Simulation summary

At the transition-state theory on optB88-vdW//r²SCAN+rVV10 (no better than guessing on published processes) level, the initial uptake of MoOF4 with no inhibitor on wurtzite CoO(0001) with 5.7 bridging OH per nm² (a model of cobalt's native oxide) versus amorphous SiO2 with 4.1 OH per nm² (precursor at 10 Pa) (remark: r2SCAN+rVV10 missed its lab check on sticking probabilities; first steps on ideal surfaces, not a film's selectivity; one patch of a glass that a learned potential made; the slab has a lower form; this approach missed its lab check on selectivity; this method nearly closes the oxide's gap; uptake on oxidised Co may be too high) shows a base-10 logarithm of the oxidized-Co-to-SiO$_{2}$ uptake rate ratio at 250 °C of 0.1 and a base-10 logarithm of the oxidized-Co-to-SiO$_{2}$ uptake rate ratio at 400 °C of 0.8.